Sc2MnPt9 (I4/mmm, no. 139), ordered, space group I4/mmm, 67% unlike pairs; r2SCAN meta-GGA (remark: not the ground state); theoretical density 16.95 g/cm³; average nearest-neighbor distance 2.785 angstrom; length of lattice vector a 5.602 angstrom; c-axis length 23.73 angstrom
C16H14IN3Se2 (P1, no. 1); r2SCAN+D3(BJ); theoretical density 2.107 g/cm³; average nearest-neighbor distance 1.227 angstrom; length of lattice vector a 4.093 angstrom; lattice constant b 7.893 angstrom; c-axis length 13.25 angstrom; mean Se-site bond distance (CN = 2) 1.921 angstrom